alpha-Al2O3 in R-3c, substitutional Ga on the Al site adjacent to substitutional Cl on the O site, charge 0, spin 1/2, about C1 symmetry, nucleus: Cl with 3 Al at 2.13 to 2.23 Å and 1 Ga at 2.43 Å, part of the defect, 2.43 Å from the atom with the most spin by DD-PBE0 on HSE06 geometries (remark: this charge is never the stable one; the sign means little, as η is near 1) → ³⁵Cl NQCC 14.2 MHz
monoclinic ZrO2 in P21/c, Cl on O's site next to F on O's site, charge -1, spin 1/2, on the O site with 3 Zr at a mean 2.09 Å and the O site with 3 Zr at a mean 2.09 Å, about C1 symmetry, nucleus: Cl with 4 Zr at 2.41 to 3.04 Å, 1 F at 2.64 Å and 3 O at 2.64 to 2.76 Å, part of the defect, 2.49 Å from the atom with the most spin by PBEsol on HSE06 geometries (remark: this charge is never the stable one) → ³⁵Cl NQCC 8.25 MHz, Voronoi spin population of the atom 0.012 electrons